## CaPtAl in Pbcm
optB88-vdW results
density of states within about 0.4 eV of the Fermi level: 0.449 states/eV per atom

## SrCa3Pt2Cu2Al8 in Cm
DFT-r2SCAN results
formation energy: -0.63 eV/atom

## Ba₄GeP in P4/mmm, arsenic incorporated on the phosphorus sublattice (As_P), 1 in 4
AM05 results
density of states within about 0.4 eV of the Fermi level: 0.622 states/eV per atom

## D019 WCo₃, yttrium incorporated on the tungsten sublattice (Y_W), 1 in 6
DFT-r2SCAN results
remark: doubtful: it includes the strain energy of another functional's geometry
substitution energy: 0.83 eV

## Zr6C5O in C2/m, N substituting for C (site 1 of 3), 1 in 20
DFT-r2SCAN results
substitution energy: -1.84 eV

## V4Pd5 in I4/mmm, (001) surface, 7.4 Å film
DFT-HSE06 results
work function: 4.29 eV

## Ta2Ni3 in P4/nmm, (100) surface, 7.8 Å film
DFT-HSE06 results
computed band gap: 0.00 eV

## stannite Cu2HgSiTe4 in I-42m, C substituting for Si, 1 in 4
r2SCAN+rVV10 results
substitution energy: 3.43 eV